We ran r2SCAN with a full core hole on an O atom (of a hydroxyl; neighbours Ga at 1.93 Å (which has 5 O), In at 2.30 Å (6 O); H at 0.967 Å; 0.97 Å from the defect) at interstitial H (charge +1; as a hydroxyl; nearest metals Ga at 2.4 Å, In at 2.8 Å, Ga at 2.8 Å, Ga at 3.0 Å and In at 3.1 Å) in amorphous mixed oxide of indium, gallium and zinc in the atomic proportions 1:4:1 (1 eV smearing, energy calibration from the experimental ZnO peak position) (remark: such values missed their lab check; a learned potential made the glass) and found that its onset of the O K-edge absorption (where the cross-section reaches 0.25 Mb) is 533.55 eV, its centroid of the O K-edge absorption (over 528 to 548 eV) is 539.16 eV, its peak energy of the O K-edge absorption (1st of 4 peaks) is 535.1 eV, its peak energy of the O K-edge absorption (2nd of 4 peaks) is 538.5 eV, its peak energy of the O K-edge absorption (3rd of 4 peaks) is 540.2 eV and its peak energy of the O K-edge absorption (4th of 4 peaks) is 546.1 eV. We ran DFT (r2SCAN) on Li on Hf's site in monoclinic HfO2 [P21/c] (charge -1, C1 symmetry, atom: the defect's Li, with 5 O as neighbours) and found that its on-site force constant (stiffest axis, with all other atoms held) is 4.40 eV/Å², its on-site force constant (middle axis, with all other atoms held) is 2.74 eV/Å² and its on-site force constant (softest axis, with all other atoms held) is 1.71 eV/Å².